Simulation summary

r2SCAN meta-GGA predicts that hexagonal Fe₃NiSb₄ [No. 194] has a calculated density of 8.24 g/cm^3, a decomposition energy ΔE_d (compound minus competing phases) of 85 meV per atom, a cohesive energy (E_coh) of 3.59 eV/atom and a DOS(E_F) of 0.57 per eV per atom.